Crystal	Symmetry	Theory	Drude plasma frequency [eV]	RMS Fermi velocity [×10⁵ m/s]	Product of electrical resistivity ρ and carrier mean free path λ [×10⁻¹⁶ Ω m²]	Lowest Drude plasma frequency [eV]	Largest intraband plasma frequency [eV]	Product of bulk resistivity and mean free path (ρ0λ) along the optimal axis [×10⁻¹⁶ Ω m²]
hexagonal Gd3NiGa5	P-62m, hexagonal	r²SCAN	2.51	4.33	35.5	2.39	2.56	35.2
tetragonal AgPdF4	I4/mcm, tetragonal	r²SCAN	0.73	0.75	75.4	0.63	0.89	54.6
Ti5Si2Bi2	Cmce	r²SCAN	1.76	1.66	29.8	1.59	1.93	27.2
monoclinic La5Ag2	C2/c, monoclinic	r²SCAN	1.92	2.21	31.9	1.74	2.15	26.3